DFT results

Within DFT (LDA), ordered Mg₀.₅Cd₀.₅S (space group No. 59) is found to have a computed smallest direct gap of 1.335 eV. The (110) surface of HfSnS3Se (space group Imm2) (10.4 Å film) was studied in HSE12s, where its computed smallest direct gap equals 1.704 eV. Within HSE06+D3, a sheet of PtSe2Br2 (space group C2/m) (3 layers) is found to have a computed smallest direct gap of 1.531 eV. Within DFT (LDA), a 2D form of molybdenum dichloride dioxide (space group No. 26) (thickness of 2 layers) is found to have a computed smallest direct gap of 2.152 eV. Within DFT (PBEsol), MgCdZn₃Te₅ (space group No. 44) is found to have a computed smallest direct gap of 1.201 eV. a LiSrBi(100) slab (space group No. 129) (4.8-Å-thick slab) was studied in DFT (PBEsol), where its computed smallest direct gap equals 0.451 eV. Within hybrid DFT (HSE06), MgCd₂Zn₂Se₅ (space group No. 160) is found to have a computed smallest direct gap of 1.833 eV. a Sr₂Cu₂HfSe₅(010) slab (space group No. 12) (4.0-Å-thick slab) was studied in hybrid DFT (HSE06), where its computed smallest direct gap equals 2.882 eV. Within hybrid DFT (HSE06), an Ag₂PdO₂(110) slab (space group No. 12) (5.6-Å-thick slab) is found to have a computed smallest direct gap of 1.127 eV. Within HISS, a 2D form of Mo₂SSe₂Te (space group No. 8) (thickness of 4 layers) is found to have a computed smallest direct gap of 1.217 eV. Within hybrid DFT (HSE06), a thin (100)-oriented layer of Ba₂Cu₂O₃ (roughly 13 angstroms thick, using the ordered phase's crystallographic axes, outermost barium atoms replaced by strontium) is found to have a computed smallest direct gap of 3.277 eV. Ca2PF (space group Pmmn) was studied in HSE12s, where its computed smallest direct gap equals 1.919 eV. Pb₂CdS₃ (space group No. 71) was studied in hybrid DFT (HSE06), where its computed smallest direct gap equals 1.798 eV and its mh* (harmonic average over directions) equals 0.295 m_0. a CsMo₃S₃(0001) slab (space group No. 176) (4.4-Å-thick slab) was studied in HISS+SOC, where its computed smallest direct gap equals 0.731 eV. an ordered AlP₀.₇₅As₀.₂₅(112̄0) slab (space group No. 156) (5.8-Å-thick slab) was studied in DFT (LDA), where its computed smallest direct gap equals 1.221 eV. Within GW (G₀W₀@r²SCAN), a trirutile-type MgBi₂O₆(001) slab (14.7-Å-thick slab) is found to have a computed smallest direct gap of 1.928 eV. In experiments on bulk MgBi2O6 (P42/mnm), the optical gap is 1.8 eV (diffuse reflectance). a Ge₃C(112̄0) slab (space group No. 166) (3.6-Å-thick slab) was studied in hybrid DFT (HSE06), where its computed smallest direct gap equals 0.558 eV. Zn₂ZrF₈ (space group No. 12) was studied in vdW-DF3-opt2, where its computed smallest direct gap equals 4.993 eV. a Ge₂Si(100) slab (space group No. 5) (8.3 Å thick hydrogen-passivated film) was studied in hybrid DFT (HSE06), where its computed smallest direct gap equals 2.294 eV and its surface energy referenced to the bulk and molecular H₂ equals 0.399 J/m^2. The (010) surface of Ag2SiSe3 (space group P21/c) (3.4 Å film) was studied in DFT (r2SCAN), where its computed smallest direct gap equals 2.139 eV. B₂NP (space group No. 31) was studied in DFT (r2SCAN), where its computed smallest direct gap equals 0.955 eV. Within HSE12s, a Li₃ClI₂(100) slab (space group No. 44) (4.3-Å-thick slab) is found to have a computed smallest direct gap of 5.852 eV. A sheet of HfPt2S6 (space group R-3) (3 layers) was studied in GW (G₀W₀@PBEsol), where its computed smallest direct gap equals 2.341 eV. a strontium orthovanadate(100) slab (space group No. 5) (4.4-Å-thick slab) was studied in hybrid DFT (HSE06), where its computed smallest direct gap equals 4.995 eV. Experiment gives bulk Sr3V2O8 (rhombohedral, R-3m) an optical gap of 3.85 eV (fundamental absorption boundary, optical absorption).